At the GGA-PBEsol level, orthorhombic FeAl2 [Fddd, No. 70] shows an energy of formation of -0.35 eV per atom. As measured, FeAl2 (P-1) has a formation enthalpy of -81.46 kJ/mol, or -0.2814 eV/atom (298 K). According to r2SCAN+D4, In4Se3S [Cm] has an energy of formation of -0.69 eV per atom. According to LDA, tetragonal ordered SnS0.75Se0.25 [I4/mmm, No. 139] (remark: doubtful: it includes the strain energy of another functional's geometry) has an energy of formation of -0.49 eV per atom. According to TM, CaSb [P63/mmc] has an energy of formation of -0.91 eV per atom. At the optPBE-vdW level, Au2ZnSiTe4 [I-4] shows an energy of formation of -0.10 eV per atom. At the PET-OMat-S (machine-learned potential) level, tetragonal AuCoPd2As2 [P-4m2, No. 115] shows an energy of formation of -0.04 eV per atom. At the GGA-PBEsol level, Ag2CdPbS2Se2 [Fmm2] shows an energy of formation of -0.21 eV per atom. At the r2SCAN-L level, monoclinic Sr2YInAg2Se6 [Cm, No. 8] (remark: doubtful: it includes the strain energy of another functional's geometry) shows an energy of formation of -1.32 eV per atom. According to MACE-MPA-0 (machine-learned potential), hexagonal Zr3Si5 [P-62m, No. 189] has an energy of formation of -0.62 eV per atom. According to r²SCAN, hexagonal Li2Ca2SbBi [P-6m2, No. 187] has an energy of formation of -1.01 eV per atom. According to LDA, NbRu3Al2 [Cmmm] (remark: doubtful: it includes the strain energy of another functional's geometry) has an energy of formation of -0.62 eV per atom. At the r²SCAN level, monoclinic Rb2AuCuTe2 [C2/m, No. 12] shows an energy of formation of -0.75 eV per atom. According to GGA-PBEsol, monoclinic GaAl3N3As [Pm, No. 6] has an energy of formation of -0.71 eV per atom. At the LDA level, cubic ScIrCoIn [F-43m, No. 216] shows an energy of formation of -0.51 eV per atom. According to r²SCAN, cubic MgRuTe [F-43m, No. 216] has an energy of formation of -0.12 eV per atom. At the TPSS level, rhombohedral ScTlS2 [R-3m, No. 166] (remark: doubtful: it includes the strain energy of another functional's geometry) shows an energy of formation of -1.44 eV per atom. At the r²SCAN level, monoclinic GeSSe [Cc, No. 9] shows an energy of formation of -0.36 eV per atom. At the MACE-MPA-0 (machine-learned potential) level, monoclinic TlLiZn3O4 [Cm, No. 8] shows an energy of formation of -1.41 eV per atom. At the LDA level, orthorhombic Sc2S2Te [Immm, No. 71] (remark: doubtful: it includes the strain energy of another functional's geometry) shows an energy of formation of -1.78 eV per atom. According to PET-MAD-S 1.6 (machine-learned potential), trigonal Ge2Te3 [P-31m, No. 162] (remark: doubtful: it includes the strain energy of another functional's geometry) has an energy of formation of -0.04 eV per atom. According to rSCAN, PtTe [R3m] (remark: doubtful: it includes the strain energy of another functional's geometry) has an energy of formation of -0.28 eV per atom. According to LDA, rhombohedral NaIrTe2 [R3m, No. 160] has an energy of formation of -0.44 eV per atom. According to SCAN+rVV10, cubic ordered Mg0.25Hg0.75Te [P-43m, No. 215] has an energy of formation of -0.33 eV per atom. According to OFR2, tetragonal Au2CdSiTe4 [I-42m, No. 121] has an energy of formation of -0.11 eV per atom. At the GGA-PBEsol level, D022 MoNi3 [I4/mmm] shows an energy of formation of -0.10 eV per atom. At the GGA-PBEsol level, BaAuCd3 [I4mm] shows an energy of formation of -0.38 eV per atom. According to r²SCAN, monoclinic SrBiBS4 [C2/m, No. 12] has an energy of formation of -1.07 eV per atom. According to GGA-PBEsol, AuPt2Sn [P4/mmm] has an energy of formation of -0.23 eV per atom. At the HSE level, monoclinic ordered Zn0.5Cd0.5SnPAs [C2, No. 5] shows an energy of formation of -0.22 eV per atom. At the PET-MAD-S 1.6 (machine-learned potential) level, monoclinic ordered Cd0.5Hg0.5S0.25Se0.75 [Pm, No. 6] shows an energy of formation of -0.51 eV per atom. At the SCAN level, hexagonal BaPtZn [P63/mmc, No. 194] shows an energy of formation of -0.77 eV per atom. At the r2SCAN+rVV10 level, monoclinic BiGaS3 [P21/m, No. 11] (remark: doubtful: it includes the strain energy of another functional's geometry) shows an energy of formation of -0.63 eV per atom.